DFT results

Ga2InN2Sb (P3m1, trigonal) | r2SCAN+rVV10 | calculated band gap 0.00 eV
C3H6N8O (P21/c) | LDA | calculated band gap 3.14 eV
Ba5Se2S2Te (Immm, orthorhombic) | HSE06 | calculated band gap 2.63 eV
As2Se3 (C2/m, monoclinic), [010] axis strained uniaxially by -2% | PBEsol+D3(BJ) | calculated band gap 0.50 eV; vs expt.: unstrained As2Se3 (amorphous): optical gap = 1.76 eV (Tauc plot)
guanajuatite (Bi2Se3) | GW (G₀W₀@r2SCAN) | calculated band gap 1.46 eV; vs expt.: Bi2Se3 (tetradymite, R-3m): band gap = 0.27 eV (298 K)
Mg2Hg2SSe3 (R3m) | HSE06 | calculated band gap 0.88 eV
NbMo7 (P4/mmm) | HSE06 | calculated band gap 0.00 eV
RuBe4Ge (F-43m, cubic) | r²SCAN | calculated band gap 0.00 eV
Au2PtIn3 (P4/mmm, tetragonal), same cell size and shape as Mg3PtAu2 | HSE06 | calculated band gap 0.00 eV
Sn4Te3Se (Pm-3m, cubic) | rMS-RPBEl | calculated band gap 0.00 eV
Se (C2221, orthorhombic), [100] axis strained uniaxially by -0.5% | GW (G₀W₀@PBE) | calculated band gap 1.44 eV; vs expt.: unstrained Se (hexagonal (grey, metallic), P3121): band gap = 1.79 eV (300 K)
Mo3GeSi5 (I4mm, tetragonal) | SCAN | calculated band gap 0.00 eV